Simulation summary

Q: What does r2SCAN with HSE06 band edges give for N_i in HfSiO4 (I41/amd) (remark: a lower state may be missing; the host's gap may be too narrow)?
A: The transition level above valence band (0/-1) is 3.05 eV, the transition level below conduction band (0/-1) is 4.19 eV, the transition level above valence band (-1/-3) is 4.76 eV and the transition level below conduction band (-1/-3) is 2.48 eV.

Q: What does DD-r2SCAN give for Mg on Hf's site next to a vacancy of O in HfZrO4 (Pc) (on the O site with 2 Hf + 2 Zr neighbours at a mean 2.19 Å, net spin 1 μB at charge -1 and 0 μB at charge -2, in a metastable form at charge -1)?
A: The transition level above valence band (-1/-2) is 4.76 eV and the transition level below conduction band (-1/-2) is 1.57 eV.

Task: estimate the DD-RSH-CAM result for Au_i in rhombohedral BaTiO3 (remark: a lower state may be missing; spin-orbit coupling matters here, and is left out; less sure for a partly filled d or f shell; this method missed its lab check).
Answer: transition level above valence band (+3/+1) 2.77 eV and transition level below conduction band (+3/+1) 2.42 eV

Task: estimate the G₀W₀@r2SCAN + r2SCAN relaxation energies result for substitutional vanadium on the niobium site in ferroelectric LiNbO3 (remark: less sure for a partly filled d or f shell; a charge may not be stable; the host's gap is unsure; not converged with the cell's size; not checked against measurements).
Answer: transition level above valence band (0/-1) 3.56 eV

Task: estimate the DFT-r2SCAN result for Cd_Ga–As_N in GaN (most favourable atomic arrangement for each defect charge) (remark: the pair may not be bound; its two charges lie on unlike sites or axes; not checked against measurements).
Answer: transition level above valence band (0/-1) 1.17 eV, pressure coefficient of the transition level's height above the valence band (0/-1) 8 meV/GPa and pressure coefficient of the transition level's depth below the conduction band (0/-1) 27 meV/GPa

Q: What does DFT-r2SCAN give for Se_O in c-In2O3 (M_tot = 1 μ_B at q = +5, M_tot = 0 μ_B at q = +4) (remark: it has rearranged away from the named sites; one charge is never the lowest (negative U); an unsure charge correction; one charge would lose its carrier to a band; the host itself traps this carrier about as well; this method missed its lab check)?
A: The transition level above valence band (+5/+4) is -0.52 eV and the transition level below conduction band (+5/+4) is 2.18 eV.

Q: What does r2SCAN with HSE06 band edges + a polaron self-interaction correction give for Na_Zn in ordered Mg0.25Zn0.75Se (P-43m) (chemically ordered alloy) (remark: the host's gap may be too narrow; this method missed its lab check)?
A: The transition level above valence band (0/-1) is 0.53 eV and the transition level below conduction band (0/-1) is 2.11 eV.

Task: estimate the r2SCAN+rVV10 with HSE06 band edges result for interstitial W in galena (PbS) (Fm-3m) (remark: a lower state may be missing; spin-orbit coupling matters here, and is left out; less sure for a partly filled d or f shell; this method missed its lab check).
Answer: transition level above valence band (+4/+3) 0.67 eV and transition level below conduction band (+4/+3) 0.13 eV